Simulation summary

CuAg [P4/nmm], (100) face, 5.7 Å thick film; vdW-DF-C09 (remark: doubtful: it includes the strain energy of another functional's geometry); surface energy: 1.83 J m⁻²
SrRh2Sn2 [I4/mmm], (100) surface, 4.4 Å film; HSE (remark: doubtful: it includes the strain energy of another functional's geometry); surface energy: 1.09 J m⁻²
HgRb2GeSe4 [I-42m], (001) face, 6.9 Å thick film; PET-OMat-S (machine-learned potential); surface energy: 0.41 J m⁻²
AlFeCr2 [F-43m], (110) face, 4.0 Å thick film; optB86b-vdW (remark: doubtful: it includes the strain energy of another functional's geometry); surface energy: 2.41 J m⁻²